When Ba3Ti2ZrO9 (Cmmm) (-1.6% biaxial strain in the (001) plane) is calculated with revTPSS, the electron band mass is 0.62 m_e.

We ran PET-OMat-S (machine-learned potential) on trigonal NbSi5C6 (P3m1) and found that its cell volume per atom is 11.1 Å³ per atom.

When trigonal Al3PAs2 (P3m1) (+3% shear strain between [11-20] and [0001]) is calculated with GW (G0W0@PBE), the calculated energy band gap is 1.88 eV.

When Mg4CdZnO6 (P-3m1) (+2% uniaxial strain along [11-20]) is calculated with PBEsol, the cell volume per atom is 10.1 Å³ per atom.

When rhombohedral FeBiO3 (R3c) is calculated with r2SCAN (remark: not the ground state; doubtful: it includes the strain energy of another functional's geometry), the enthalpy of formation is -1.40 eV per atom.

When hexagonal ZrSiO4 (P63mc) is calculated with HSE06@PBE, the calculated energy band gap is 6.46 eV. When ZrSiO4 (phase not stated) is measured, the band gap is 6.5 eV.

We ran PBEsol on trigonal Pr2O2Se (P-3m1) and found that its calculated energy band gap is 0.00 eV.

We ran PET-OMAD-S (machine-learned potential) on trigonal ordered ZnSe0.5Te0.5 (P3m1) (+1% biaxial strain in the (10-10) plane) and found that its strain energy per atom is 1.582 meV per atom and its average of the two in-plane principal stresses (tension taken as positive) is 0.991 GPa.

When tetragonal HfO2 (P42/nmc) (+2% biaxial strain in the (001) plane) is calculated with HSE06@PBE, the calculated energy band gap is 6.15 eV. Experimentally, unstrained HfO2 (phase not stated) has a band gap of 5.9 eV.

We ran RPBE on simple cubic As and found that its density of states within about 0.2 eV of the Fermi energy is 0.425 states/eV per atom and its average Fermi velocity is 16.30 10⁵ m/s.

When HfZrO4 (R-3m) is calculated with r2SCAN, the crystal density is 8.540 g/cc, the mean distance to the closest neighbouring atom is 2.181 Å, the a is 3.580 Å, the unit-cell edge length c is 35.08 Å and the min. NN distance for Zr is 2.197 Å.

When Ba2CaOsO6 (Fm-3m) (+1% biaxial strain in the (111) plane, other dimensions held) is calculated with PET-OMat-S (machine-learned potential) (remark: not the ground state), the strain energy per atom is 2.250 meV per atom and the average of the two in-plane principal stresses (tension taken as positive) is 2.341 GPa.

When orthorhombic Al2InAs2Sb (Imm2) (+1.6% uniaxial strain along [010]) is calculated with PBEsol, the strain energy per atom is 1.733 meV per atom and the uniaxial stress σ (positive in tension) is 1.352 GPa.

We ran PBE on 4H-SiC (P63mc) (+1% biaxial strain in the (0001) plane) (remark: doubtful: the result may have an error that comes from the set-up or the analysis) and found that its electron band mass is 0.35 m_e. When unstrained SiC (4H, P63mc) is measured, the electron mass is 0.36 m_e (300 K).

When GaAlSb2 (Cm) (+1% biaxial strain in the (001) plane) is calculated with PBE, the a is 6.352 Å, the lattice constant b is 5.640 Å, the unit-cell edge length c is 6.238 Å, the crystal density is 5.846 g/cc, the mean distance to the closest neighbouring atom is 2.841 Å and the minimum distance from Al to its nearest neighbors is 2.823 Å.

When GeC (R-3m) is calculated with PET-OMAD-S (machine-learned potential) (remark: without LO-TO splitting), the top zone-centre optical mode is 959 cm⁻¹.